HSE06 gives Na₃Ag₃Mn₃Te₅S [P3] (long dopant–dopant distance) (remark: not the ground state) a shortest S–S distance of 8.905 Å.
PBEsol gives a (110) thin film of Rh₅Ni (parent-cubic {100} orientation, thickness of about 8 Å, with replacement of the outermost nickel by palladium) a density of states within about 0.2 eV of the Fermi energy of 1.941 states/eV per atom.
HSE06 gives Ni₄Ag₅ [I4/mmm] (remark: doubtful: it includes the strain energy of another functional's geometry) a ΔEf of 0.2 eV atom⁻¹.
PBEsol predicts that V3As2 [P4/m] has a density of states within about 0.4 eV of the Fermi energy of 0.813 states/eV per atom, a spin polarisation near the Fermi level of 9.33 % and a largest local spin magnetic moment μ_spin of 0.904 μ_B.
HSE06 gives the (110) surface of TiTaNbIr [F4̄3m] (film thickness 8.9 Å) a density of states within about 0.2 eV of the Fermi energy of 0.585 states/eV per atom.
HSE06 predicts that a neutral Pb antisite on the Sn site in a sheet of PbSnSe₂ (calculated in a cell of 36 atoms) (remark: doubtful) has an EA of 4.8 eV.
LDA predicts that ZrS₃ (zirconium trisulfide) [P2₁/m] has a cell volume per atom of 20 A^3/atom.
r²SCAN+D3(BJ) gives the (101̄1) surface of PtCu₆ [R3̄m] (film thickness 3.5 Å) a surface formation energy of 2.1 J/m^2.